DFT results

- Ba2CuZnGe2 in P-6m2: PET-OMAD-S (machine-learned potential) (remark: without LO-TO splitting) ω_max(Γ) 209 cm-1
- CaMoN2 in P63/mmc: SOGGA11 (remark: without LO-TO splitting) ω_max(Γ) 764 cm-1
- WInAl2 in I4/mmm: GGA-PBEsol (remark: without LO-TO splitting) ω_max(Γ) 312 cm-1
- PtS2Cl2 in C2/m, +2.4% strain along [010], no Poisson relaxation: rVV10 (remark: without LO-TO splitting) ω_max(Γ) 410 cm-1
- MgIn3 in I4/mmm: AM05 (remark: without LO-TO splitting) ω_max(Γ) 180 cm-1
- NiInGe in F-43m: optB88-vdW (remark: without LO-TO splitting) ω_max(Γ) 177 cm-1
- CuCrSe2 in R3m, at a pressure of 5 GPa: HSE (remark: without LO-TO splitting) ω_max(Γ) 320 cm-1
- KAlS2 in I-4m2: PET-MAD-S 1.6 (machine-learned potential) (remark: without LO-TO splitting) ω_max(Γ) 491 cm-1
- CaTl2I4 in C2/m, at 3 GPa: GGA-PBEsol (remark: without LO-TO splitting) ω_max(Γ) 202 cm-1
- La2InSn in P4/mmm: GGA-PBEsol (remark: without LO-TO splitting) ω_max(Γ) 132 cm-1
- Ba2Ag2SeTeH2 in P4mm: r²SCAN (remark: without LO-TO splitting) ω_max(Γ) 811 cm-1
- Tl3In2Cl2Br3 in Cm: r²SCAN (remark: without LO-TO splitting) ω_max(Γ) 124 cm-1
- La2ZnAl3 in R-3m, lattice parameters set to Sc2ZnAl3 values: GGA-PBEsol (remark: without LO-TO splitting) ω_max(Γ) 452 cm-1
- Cd5SSe3Te in I4mm: GGA-PBEsol (remark: without LO-TO splitting) ω_max(Γ) 232 cm-1
- AgF2 in P2_1/c, under biaxial strain of +1% in the (001) plane, other dimensions fixed: PET-OMat-S (machine-learned potential) (remark: without LO-TO splitting) ω_max(Γ) 433 cm-1
- In2ZrF6 in P-3m1, (0001) plane strained biaxially by -2.4%: rVV10 (remark: without LO-TO splitting) ω_max(Γ) 549 cm-1